bixbyite Y2O3, hydrogen–vacancy complex (H_i–V_O), charge -1, C1 symmetry
functional: r²SCAN
mean separation of the defect's hydrogen atom from 4 neighbouring yttrium atoms: 2.301 angstrom
net integrated spin magnetization: 0 Bohr magnetons